We ran r²SCAN+D3(BJ) on a La-on-Ba substitution in cotunnite-type BaH₂ (1 in 8) (remark: doubtful) and found that its total spin moment per cell is 0.355 μ_B and its maximum spin magnetic moment on a single atom is 0.028 μ_B.

When a Si-on-Ga substitution (site 2 of 3) in Ga₃AlP₄ (P3m1) (8.33% Si) is calculated with r²SCAN (remark: doubtful), the total spin moment per cell is 0.336 μ_B and the maximum spin magnetic moment on a single atom is 0.024 μ_B.

We ran GGA-PBEsol on a Ta-on-W substitution in a sheet of WMoS₃Te (25% Ta) (remark: doubtful: the moment doesn't fit the electron count, so bands are partly filled on this k-mesh) and found that its total spin moment per cell is 0.545 μ_B and its maximum spin magnetic moment on a single atom is 0.059 μ_B.

When K4Ta2Sb2O11N (Pm) (far pair) is calculated with r²SCAN, the total spin moment per cell is 2 μ_B and the maximum spin magnetic moment on a single atom is 0.633 μ_B.